Simulation summary

[DD-r²SCAN] theta-aluminum oxide [C2/m], N_O-Si_Al associate, minimum-energy configuration at every charge state (remark: the pair may not be bound; not checked against measurements): ΔV_rel (q = +2, EF = EV) = 2.5 Å3, relaxation volume in charge state +2 with the Fermi level at the conduction band minimum = 17.0 Å3, gradient of formation energy against tensile biaxial strain, (001) plane, charge +2, p-type limit (EF at VBM) = -238 meV/%, first derivative of the defect formation energy with respect to tensile strain, [100] uniaxial stress, q = +2, Fermi level pinned at the top of the valence band = -144 meV/%